Computed values

| crystal | case | method | remark | result |
|---|---|---|---|---|
| N-doped Pca2₁ ZrO2 with N substituting on 3.12% of the anion sublattice and compensating O vacancies on 1.56% of O sites | Zr32O61N2 supercell, +2% biaxial strain in the (111) film plane, monodomain, long axis in direction 1 and fluorite-referenced polarization in direction 3 | DFT (LDA) | not checked against measurements | elastic stiffness C11 343 GPa; elastic stiffness C22 379 GPa; elastic stiffness C33 381 GPa; elastic stiffness C23 127 GPa; elastic stiffness C13 108 GPa; elastic stiffness C12 134 GPa |
| wurtzite GaN with 8.33% Ca and 8.33% Hf on the cation sublattice | (0001) film, biaxial strain ε = -2%, one Ga40Ca4Hf4N48 quasirandom cell, no domain walls | DFT (LDA) | not checked against measurements | elastic stiffness C11 323 GPa; elastic stiffness C12 159 GPa; elastic stiffness C13 123 GPa; elastic stiffness C33 341 GPa; elastic stiffness C44 71 GPa |
| ZrO2:(Nb,N) in the polar Pca2₁ phase, 3.12% cation-site Nb and 1.56% anion-site N | zero external stress, one Zr31NbO63N SQS supercell, one domain, index 1 for the long axis and 3 for the polar axis, pointing along P relative to fluorite | r2SCAN+rVV10 | not checked against measurements | elastic stiffness C11 371 GPa; elastic stiffness C22 387 GPa; elastic stiffness C33 378 GPa; elastic stiffness C23 126 GPa; elastic stiffness C13 108 GPa; elastic stiffness C12 142 GPa |
| Gd-substituted polar orthorhombic HfO2 with Gd on 12.5% of cation sites and 3.12% of the O sites vacant to compensate it | (001) layer strained biaxially by 0%, random alloy modelled by a single Hf28Gd4O62 SQS, no domain walls, long axis as 1 and polarization direction as 3, fluorite taken as the nonpolar reference | DFT-PBEsol | not checked against measurements | elastic stiffness C11 326 GPa; elastic stiffness C22 364 GPa; elastic stiffness C33 368 GPa; elastic stiffness C23 129 GPa; elastic stiffness C13 114 GPa; elastic stiffness C12 142 GPa |
| wurtzite ZnO doped with 25% Ca on the cation sites | (0001) film, biaxial strain ε = -1%, one Zn36Ca12O48 quasirandom cell, no domain walls | DFT (LDA) | not checked against measurements | elastic stiffness C11 180 GPa; elastic stiffness C12 121 GPa; elastic stiffness C13 111 GPa; elastic stiffness C33 159 GPa; elastic stiffness C44 31 GPa |
| Zn0.67Mg0.33O (wurtzite, [V_O] = 6.25% of O sites, uncompensated) | no applied stress, one SQS realization with cell contents Zn32Mg16O45, uniformly poled (one domain) | r2SCAN+rVV10 | not checked against measurements | elastic stiffness C11 197 GPa; elastic stiffness C12 109 GPa; elastic stiffness C13 96 GPa; elastic stiffness C33 178 GPa; elastic stiffness C44 45 GPa |
| wurtzite Al0.75Sc0.25N with Mg on 12.5% of the cation sites and compensating vacancies on 4.17% of the N sites | no applied stress, one SQS realization with cell contents Al30Sc12Mg6N46, uniformly poled (one domain) | DFT-PBEsol | not checked against measurements | elastic stiffness C11 253 GPa; elastic stiffness C12 131 GPa; elastic stiffness C13 112 GPa; elastic stiffness C33 161 GPa; elastic stiffness C44 83 GPa |
| wurtzite AlN with 8.33% Mg and 8.33% Ti on the cation sublattice | (0001) film, biaxial strain ε = -2%, one Al40Mg4Ti4N48 quasirandom cell, no domain walls | DFT-PBEsol | not checked against measurements | elastic stiffness C11 371 GPa; elastic stiffness C12 162 GPa; elastic stiffness C13 118 GPa; elastic stiffness C33 341 GPa; elastic stiffness C44 92 GPa |